DFT results

According to MACE-MPA-0 (machine-learned potential), Zr3S2Te2Se2 (P1) (P1-ordered, unlike-pair fraction 40%) (remark: doubtful: it includes the strain energy of another functional's geometry) has an enthalpy of formation of -1.2 eV per atom.
According to GFN1-xTB (tight binding), Ga6NP3As2 (Pm) has a V/N of 21 Å³/atom.
According to rev-vdW-DF2, VTe2 (vanadium ditelluride) (R3m) (under 1.5 GPa pressure) has a density of states within about 0.2 eV of the Fermi energy of 0.532 states/eV per atom, an average band velocity magnitude at EF of 2.512 10⁵ m/s, a spin polarisation near the Fermi level of -44.01 % and a largest on-site spin moment of 0.794 μB.
At the DFT (r2SCAN) level, MgCdCo2Ni2In2 (P-4m2) (remark: doubtful) shows an orbital moment of the most magnetic element of 0.075 μB.
At the PET-OMat-S (machine-learned potential) level, TaAu5 (P-62m) shows a B0 of 165 GPa.
At the hybrid DFT (HSE06) level, CaScS2 (R-3m) shows a density of states within about 0.2 eV of the Fermi energy of 0.337 states/eV per atom, an average band velocity magnitude at EF of 6.295 10⁵ m/s, a Hill-averaged shear modulus GH of 56.89 GPa, an E_VRH of 138.7 GPa, an elastic stiffness c11 of 152.9 GPa and an elastic stiffness c12 of 39.54 GPa.
According to rigid-ion Morse (force field), TiGeO4 (Cmmm) (at the lattice parameters of SnGeO4) has a B0 of 179 GPa.
At the BEEF-vdW level, ordered NiSe1.5S0.5 (C2/m) (C2/m-ordered, unlike-pair fraction 42%) shows a theoretical band gap of 0.0 eV.